Simulation summary

When NbCo2Zn in Fm-3m (+1.2% biaxial strain in the (001) plane) is calculated with HSE06 (remark: doubtful), the strain energy E_s is 2.538 meV atom⁻¹ and the mean in-plane stress σ_∥ (positive = tensile) is 2.478 GPa.
We ran mBEEF on Sn2SiC in P3m1 (-1% uniaxial strain along [0001]) and found that its calculated bandgap energy is 0.00 eV.
When ZrCrGe in I4/mmm is calculated with TASK, the calculated bandgap energy is 0.00 eV.
We ran BEEF-vdW on Sr2AlNbO6 in I4/m (remark: doubtful) and found that its bulk modulus B_0 is 163 GPa.
When Cs3K2AgSb2 in R-3m (-1.5% biaxial strain in the (0001) plane) is calculated with HSE06, the lowest zone-centre optic mode frequency (negative when imaginary) is 36.08 cm⁻¹.
When ordered Cd0.75Zn0.25S in R3m is calculated with HSE06, the calculated minimum direct energy gap is 2.237 eV.
We ran PBEsol on ordered Zn0.5Cd0.5SnP1.5As0.5 in P1 (+2% biaxial strain in the (001) plane) (remark: without LO-TO splitting) and found that its highest phonon wavenumber at q = 0 (without LO–TO splitting) is 330 cm⁻¹.
We ran r2SCAN on Sr2ZnO3 in Immm and found that its ΔE_f is -2.35 eV atom⁻¹.